Simulation summary

At the DFT-PBEsol level, a substitutional cadmium impurity at the silicon site (Cd$_\text{Si}$) (12-fold site) in C49 TiSi$_{2}$ in Cmcm (substituted fraction x = 1/20) shows a ΔE$_{sub}$ of 1.60 eV.
According to rev-vdW-DF2, a substitutional antimony impurity at the tin site (Sb$_\text{Sn}$) (site 1 of 2) in ordered PbSn$_{2}$S$_{1.5}$Se$_{1.5}$ in P2/m (substituted fraction x = 1/8) (remark: doubtful: it includes the strain energy of another functional's geometry) has a ΔE$_{sub}$ of 1.07 eV.
At the SevenNet-0 (machine-learned potential) level, Sb substituting for Zn in BaZnSe2 in P42/m (1 in 8) shows a ΔE$_{sub}$ of 0.99 eV.
At the MS-B86bl level, a substitutional oxygen impurity at the nitrogen site (O$_\text{N}$) (5-fold site) in Nb$_{4}$N$_{5}$ in I4/m (substituted fraction x = 1/20) (remark: doubtful: it includes the strain energy of another functional's geometry) shows a ΔE$_{sub}$ of -1.90 eV.
At the SOGGA level, a substitutional sodium impurity at the iridium site (Na$_\text{Ir}$) in NbIr in P4/mmm (substituted fraction x = 1/16) (remark: doubtful: it includes the strain energy of another functional's geometry) shows a ΔE$_{sub}$ of 3.86 eV.
At the DFT-r2SCAN level, Ca substituting for La (next to 4 Pd and 8 Si) in La2PdSi3 in Fmmm (1 in 8) shows a ΔE$_{sub}$ of 0.66 eV.
At the vdW-DF-cx level, a substitutional arsenic impurity at the germanium site (As$_\text{Ge}$) in ordered Sn$_{0.4}$Ge$_{0.2}$Si$_{0.4}$ in C2/m (substituted fraction x = 1/6) (remark: doubtful: it includes the strain energy of another functional's geometry) shows a ΔE$_{sub}$ of 0.34 eV.
At the DFT-PBEsol level, Ni substituting for Ge in ilmenite-type ZnGeO3 in R-3 (1 in 8) shows a ΔE$_{sub}$ of 3.09 eV.
At the MACE-MPA-0 (machine-learned potential) level, Mn substituting for Mg in MgSn2 in R32 (1 in 8) shows a ΔE$_{sub}$ of 0.85 eV.
According to PET-OMAD-S (machine-learned potential), a substitutional selenium impurity at the phosphorus site (Se$_\text{P}$) (next to 6 Rh and 3 Ti) in TiRhP in P31m (substituted fraction x = 1/9) has a ΔE$_{sub}$ of 1.45 eV.
According to r²SCAN+D3(BJ)-ATM, a substitutional nitrogen impurity at the carbon site (N$_\text{C}$) (next to 4 Si) in HfWSi$_{2}$C$_{4}$ in P3m1 (substituted fraction x = 1/16) has a ΔE$_{sub}$ of -1.25 eV.
According to DFT (LDA), a substitutional tungsten impurity at the palladium site (W$_\text{Pd}$) in C11b Ti$_{2}$Pd (substituted fraction x = 1/9) (remark: doubtful: it includes the strain energy of another functional's geometry) has a ΔE$_{sub}$ of 1.33 eV.
At the DFT-HSE06 level, a substitutional zinc impurity at the thallium site (Zn$_\text{Tl}$) in Tl$_{2}$AlF$_{5}$ in Cmcm (substituted fraction x = 1/8) shows a ΔE$_{sub}$ of 1.66 eV.
At the DFT-r2SCAN level, Sb substituting for Se in Gd5Se2O10Br3 in C2/m (1 in 4) shows a ΔE$_{sub}$ of -0.41 eV.
At the PET-OMAD-S (machine-learned potential) level, Al substituting for Si in Pt3Si in Pnma (1 in 8) shows a ΔE$_{sub}$ of -0.49 eV.
According to SG4, Ca substituting for Pd in TaPd in P4/nmm (1 in 16) has a ΔE$_{sub}$ of 3.26 eV.